Simulation summary

BGaP2 [P3m1] was studied in PBEsol (remark: doubtful: the gap is so narrow that the bands may be inverted), where its electron effective mass m* equals 0.32 m_0.

Within r2SCAN, GeSi2O6 [C222] (+2.4% biaxial strain in the (100) plane) is found to have an electron effective mass m* of 0.53 m_0.